Calculations on an Ga3≡N• dangling bond near the Si3N4/polar GaN interfaces (1.0 Å into the GaN from interface 2, the N face, (000-1), of GaN against Si3N4, total charge 0, reaction: N• + H2 → N-H + H) with HSE (remark: one path at one site in one model; the dangling bond's spin starts on another atom; not checked against measurements) yield a ΔE_rxn (separated reactants → separated products) of 0.25 eV.
With r²SCAN, we obtain for a Si dangling bond (backed by three O) near the interface of SiO2 on Si(001) (model 4) (3.3 Å into the amorphous SiO2 from interface 1, total charge 0, reaction: Si• + HF → Si-F + H) (remark: one path at one site in one model; not checked against measurements) a ΔE_rxn (separated reactants → separated products) of -1.04 eV.
Calculations on an N dangling bond (backed by three Ga) near the interface of Al2O3 on GaN(0001) (1.1 Å into the GaN from interface 2, the N face, (000-1), of GaN against Al2O3, total charge 0, reaction: N• + H2 → N-H + H) with r²SCAN (remark: one path at one site in one model; not checked against measurements) yield a ΔE_rxn (separated reactants → separated products) of -0.09 eV.
With LC-ωPBE, we obtain for an unsaturated bond on a Si atom bonded to three other Si atoms, close to the interface of HfO2 on Si(001) (0.6 Å into the Si from interface 1, the upper (001) face of Si against HfO2, total charge 0, reaction: Si• + HF → Si-F + H) (remark: one path at one site in one model; an end point may not be fully relaxed; not checked against measurements) a ΔE_rxn (separated reactants → separated products) of 0.44 eV.
Calculations on near-interface Si dangling bond (back bonds: 2 Si, 1 O) in a Hf0.5Zr0.5O2/SiO2/Si(001) stack (0.6 Å into the Si from interface 1, the upper (001) face of Si against SiO2, total charge 0, reaction: Si• + H2 → Si-H + H) with HISS (remark: one path at one site in one model; the same calculation in HSE06 missed its lab check) yield a ΔE_rxn (separated reactants → separated products) of 0.93 eV.